First-principles data

Q: What does r²SCAN+rVV10 give for an inhibitor layer of benzoic acid (bound by PhCOOH + OH* → C7H5O2* + H2O) on a-HfO₂ (6.7 OH/nm²) (1.19 nm² cell, 0.8 molecules per nm²) (remark: one patch of a glass that a learned potential made)?
A: The fraction of the surface covered by the molecules' van der Waals spheres is 0.20, the diameter of the widest opening is 8.4 Å and the mean height of the molecules' top atoms above the surface is 4.8 Å.

Q: What does transition-state theory on rev-vdW-DF2//r²SCAN+rVV10 give for tricarbonyl(trimethylenemethane)ruthenium adsorbed on a full inhibitor layer of dichlorodimethylsilane (bound by SiMe2Cl2 → SiC2H6Cl* + Cl*; 1.7 per nm²) on pristine TiN(100) (1.78 nm² cell, gas at 10 Pa) (remark: not checked against measurements; its electronic state is in doubt; with estimated vibrations)?
A: The log10 of the equilibrium fractional coverage by the intact molecule, ignoring reactions (250 °C) is -4.7.

Task: estimate the transition-state theory on r²SCAN+rVV10 result for the reaction Mo(cht)(CO)3 → Mo(cht)(CO)2* + CO* (Mo(cht)(CO)3 = tricarbonyl(cycloheptatriene)molybdenum) at a full inhibitor layer of ethanol (bound by EtOH → C2H5O* + ½ H2; 6.7 per nm²) on clean (110) facet of W (1.48 nm² cell, gas at 10 Pa) (remark: not checked against measurements; a higher saddle may lie on the way; a spectator ligand has slipped on or left its metal; from a constrained structure, not a true saddle; other bonds change too; the inhibitors move aside, over an unknown barrier; the top is only an upper limit; the top may be a constrained point on the way into the layer; with estimated vibrations).
Answer: log10 of the net rate per site in s⁻¹, ignoring competing reactions (150 °C) -34.5, log10 of the net rate per site in s⁻¹, ignoring competing reactions (250 °C) -28.9 and log10 of the net rate per site in s⁻¹, ignoring competing reactions (350 °C) -24.9

Q: What does transition-state theory on rev-vdW-DF2//r²SCAN+rVV10 give for the reaction C10H23OSi* + H* → C10H24OSi at a full inhibitor layer of (dimethylamino)dimethyl(octyl)silane (bound by SiMe2(nOct)(NMe2) + H* → SiC10H23* + C2H7N; 2.8 per nm²) on a-SiO₂ (4.1 OH/nm²) (1.45 nm² cell) (remark: r2SCAN+rVV10 missed its lab check on layers' densities and losses; a higher saddle may lie on the way; an unconfirmed saddle; one patch of a glass that a learned potential made; the slab has a lower form; with estimated vibrations)?
A: The Arrhenius activation energy of the forward reaction (250 °C) is 1.72 eV, the log10 of the rate constant of the forward reaction in s⁻¹ (250 °C) is -3.1 and the log10 of the reverse rate constant in s⁻¹ (250 °C) is 12.4.